Computed values

DFT-r2SCAN run on FeCo5Ni2 in I4/mmm finished: single-crystal elastic constant C11 = 247 GPa, single-crystal elastic constant C12 = 213 GPa, single-crystal elastic constant C13 = 166 GPa, single-crystal elastic constant C33 = 269 GPa, single-crystal elastic constant C44 = 123 GPa, single-crystal elastic constant C66 = 134 GPa
DFT-r2SCAN run on Ag6Se2S in C2/c (remark: elastically unstable) finished: single-crystal elastic constant C11 = 45.8 GPa, single-crystal elastic constant C12 = 15.1 GPa, single-crystal elastic constant C13 = 22.7 GPa, single-crystal elastic constant C22 = 31.0 GPa, single-crystal elastic constant C23 = 20.0 GPa, single-crystal elastic constant C33 = 40.2 GPa
r²SCAN+rVV10 run on magnesium indium telluride in I-4, tetragonal finished: single-crystal elastic constant C16 = 0.4 GPa
DFT-r2SCAN run on SrAg2SnSi (strontium silver tin silicide) in I4mm, tetragonal finished: single-crystal elastic constant C11 = 116 GPa, single-crystal elastic constant C12 = 26.2 GPa, single-crystal elastic constant C13 = 52.2 GPa, single-crystal elastic constant C33 = 108 GPa, single-crystal elastic constant C44 = 36.7 GPa, single-crystal elastic constant C66 = 26.1 GPa
DFT-r2SCAN run on LiPN2 in I-42d finished: single-crystal elastic constant C11 = 280 GPa, single-crystal elastic constant C12 = 21.8 GPa, single-crystal elastic constant C13 = 123 GPa, single-crystal elastic constant C33 = 222 GPa, single-crystal elastic constant C44 = 166 GPa, single-crystal elastic constant C66 = 102 GPa
r²SCAN+U run on SrCoF4 (strontium cobalt fluoride) in I4_1/a, tetragonal (remark: elastically unstable) finished: single-crystal elastic constant C11 = 93.4 GPa, single-crystal elastic constant C12 = 60.5 GPa, single-crystal elastic constant C13 = 34.8 GPa, single-crystal elastic constant C33 = 83.6 GPa, single-crystal elastic constant C44 = 16.2 GPa, single-crystal elastic constant C66 = -22.0 GPa
DFT-r2SCAN run on RhGeTe in P2_1/c, monoclinic finished: single-crystal elastic constant C44 = 67.4 GPa, single-crystal elastic constant C55 = 64.0 GPa, single-crystal elastic constant C66 = 89.2 GPa, single-crystal elastic constant C15 = 7.7 GPa, single-crystal elastic constant C25 = -13.9 GPa, single-crystal elastic constant C35 = -25.0 GPa
DFT-r2SCAN run on intermetallic HfIr2Pt in P4/mmm, tetragonal finished: single-crystal elastic constant C11 = 467 GPa, single-crystal elastic constant C12 = 182 GPa, single-crystal elastic constant C13 = 209 GPa, single-crystal elastic constant C33 = 444 GPa, single-crystal elastic constant C44 = 210 GPa, single-crystal elastic constant C66 = 201 GPa
DFT-r2SCAN run on NbCuGe (niobium copper germanide) in I4/mmm, tetragonal finished: single-crystal elastic constant C11 = 263 GPa, single-crystal elastic constant C12 = 129 GPa, single-crystal elastic constant C13 = 136 GPa, single-crystal elastic constant C33 = 273 GPa, single-crystal elastic constant C44 = 81.7 GPa, single-crystal elastic constant C66 = 154 GPa
DFT-r2SCAN run on Cs(NH3)NH2 in Pnma, orthorhombic (remark: elastically unstable) finished: single-crystal elastic constant C44 = 8.7 GPa, single-crystal elastic constant C55 = 1.9 GPa, single-crystal elastic constant C66 = -0.5 GPa
DFT-r2SCAN run on Pd5Ag5Au2 in C2/m finished: single-crystal elastic constant C46 = 0.4 GPa
DFT-r2SCAN run on Co6Al5Ge (cobalt aluminum germanide) in Cmmm, orthorhombic finished: single-crystal elastic constant C11 = 364 GPa, single-crystal elastic constant C12 = 75.7 GPa, single-crystal elastic constant C13 = 127 GPa, single-crystal elastic constant C22 = 362 GPa, single-crystal elastic constant C23 = 128 GPa, single-crystal elastic constant C33 = 291 GPa